the reaction CCHCHCC* → CHCC* + CHC* on Al/Ni-terminated NiAl(110) by rev-vdW-DF2 (remark: this method missed its lab check) => reaction barrier measured from the adsorbed reactant 1.55 eV
SiHCH3* → CH3* + SiH* on the Si-terminated C49-TiSi2(021) surface (a < c < b) by RPBE//rev-vdW-DF2 => reaction barrier measured from the adsorbed reactant 1.22 eV
transfer of CH2CHCH2 from adsorbed Mo(CH2CHCH2) to the Mo(110) surface, leaving a Mo adatom by rev-vdW-DF2 (remark: this method missed its lab check) => reaction barrier measured from the adsorbed reactant 0.54 eV
bond scission in CH3NH* to give CH3* and NH* on ZrSi2(021) with Si termination (axis convention c < a < b) by optB88-vdW//rev-vdW-DF2 (remark: the same calculation in rev-vdW-DF2 missed its lab check) => reaction barrier measured from the adsorbed reactant 2.20 eV
the reaction Ta((CH3)3CN)(NH2)* → Ta((CH3)3CN)* + NH2* on N-terminated ε-TaN(10-11) by r2SCAN+rVV10//rev-vdW-DF2 (remark: the same calculation in rev-vdW-DF2 missed its lab check) => reaction barrier measured from the adsorbed reactant 1.08 eV
reaction H2* → 2 H* on Ru(0001) precovered with 2.0 tmm per nm², 1.02 nm² cell, tmm: trimethylenemethane by RPBE//rev-vdW-DF2 => reaction barrier measured from the adsorbed reactant 0.01 eV, reverse activation energy relative to the separately adsorbed products 0.74 eV, apparent activation energy relative to the gas-phase reactant -0.18 eV, ΔΔE_TS (covered − clean, each vs. gas phase) 0.06 eV
the reaction CCN* → CN* + C* on Ni-terminated δ-Ni2Si(100) (axes b < a < c) by RPBE//rev-vdW-DF2 => reaction barrier measured from the adsorbed reactant 1.14 eV
CH3NCH(a) → CH2NCH(a) + H(a) on the Si-terminated (10-12) face of TaSi2 by RPBE//rev-vdW-DF2 => reaction barrier measured from the adsorbed reactant 1.34 eV
reaction Co(tmeda)Cl* → CoCl* + tmeda* on Co/Si-terminated CoSi(100), tmeda: tetramethylethylenediamine by optB88-vdW//rev-vdW-DF2 (remark: the same calculation in rev-vdW-DF2 missed its lab check; the barrier may be far too high, as the path may not begin at the reactant's lowest pose; DFT didn't follow the whole path) => reaction barrier measured from the adsorbed reactant 0.82 eV
scission of surface-bound CH2CCC into surface-bound CH2C and C2 on the Ni/Si termination of NiSi(111) by r2SCAN+rVV10//rev-vdW-DF2 (remark: the same calculation in rev-vdW-DF2 missed its lab check; the surface itself rearranges; the barrier may be far too high, as the path may not begin at the reactant's lowest pose) => reaction barrier measured from the adsorbed reactant 2.25 eV
C6H6(ad) → cyclo-CCHCHCHCHCH(ad) + H(ad) on iridium (211) by r2SCAN+rVV10//rev-vdW-DF2 (remark: the same calculation in rev-vdW-DF2 missed its lab check) => reaction barrier measured from the adsorbed reactant 1.09 eV, apparent activation energy relative to the gas-phase reactant -2.05 eV
splitting of chemisorbed or physisorbed CCCHCC into CHCC* + C2* on aluminum-terminated θ-CuAl2(001) by RPBE//rev-vdW-DF2 => reaction barrier measured from the adsorbed reactant 1.02 eV
the reaction Si2Cl6* → 2 SiCl3* on Si-terminated NiSi2(111) by rev-vdW-DF2 (remark: this method missed its lab check; a lower path, on which other bonds change too, may exist; only an estimate, as no saddle converged) => reaction barrier measured from the adsorbed reactant 1.03 eV, apparent activation energy relative to the gas-phase reactant 0.54 eV
CHNH2(a) → CNH2(a) + H(a) on the Si-terminated (110) face of Mo3Si by RPBE//rev-vdW-DF2 => reaction barrier measured from the adsorbed reactant 1.09 eV
CH3C(CH3)NCCH2(a) → CH3C(CH2)NCCH2(a) + H(a) on the Si-terminated (111) face of CoSi2 by rev-vdW-DF2 (remark: this method missed its lab check) => reaction barrier measured from the adsorbed reactant 0.80 eV
Cl-loss step TiNCl(a) → TiN(a) + Cl(a) on the N/Ti-terminated TiN(100) slab by rev-vdW-DF2 (remark: this method missed its lab check) => reaction barrier measured from the adsorbed reactant 1.18 eV
decomposition of adsorbed CC(O)CHCO to adsorbed OCCHCO and adsorbed atomic carbon on the Co(0001) surface by RPBE//rev-vdW-DF2 => reaction barrier measured from the adsorbed reactant 0.74 eV
CH2C(O)CHNC(a) → CH2C(CH)O(a) + CN(a) on the copper (111) surface by rev-vdW-DF2 (remark: this method missed its lab check) => reaction barrier measured from the adsorbed reactant 1.29 eV
elementary step SiH3Cl* + * → SiH3* + Cl* on tetragonal WSi2(112) with Si termination by RPBE//rev-vdW-DF2 (remark: the reactant is unbound in this method, so this means little) => reaction barrier measured from the adsorbed reactant 0.45 eV
elementary step Si2H6* → SiH3SiH2* + H* on the Ru/Si-terminated (110) surface of RuSi in the CsCl structure type by rev-vdW-DF2 (remark: this method missed its lab check; an adsorbate has partly split; it probably has a faster way to split) => reaction barrier measured from the adsorbed reactant 0.52 eV
reaction Al(N(CH3)2)3Br* → Al(N(CH3)2)2Br* + N(CH3)2* on Al-terminated γ-TiAl(110) by RPBE//rev-vdW-DF2 => reaction barrier measured from the adsorbed reactant 0.57 eV
the reaction CH3CH2OH* → CH2CH2OH* + H* on W(110) by r2SCAN+rVV10//rev-vdW-DF2 (remark: the same calculation in rev-vdW-DF2 missed its lab check) => reaction barrier measured from the adsorbed reactant 0.62 eV, apparent activation energy relative to the gas-phase reactant -0.52 eV
elementary step CHOH* + * → COH* + H* on tetragonal MoSi2(112) with Si termination by RPBE//rev-vdW-DF2 (remark: the surface itself rearranges) => reaction barrier measured from the adsorbed reactant 1.15 eV
*Al(Me-amd)Cl → *AlCl + *Me-amd on Al3Sc(111) (Al/Sc termination), Me-amd: N,N'-dimethylacetamidinate by rev-vdW-DF2 (remark: this method missed its lab check) => reaction barrier measured from the adsorbed reactant 0.37 eV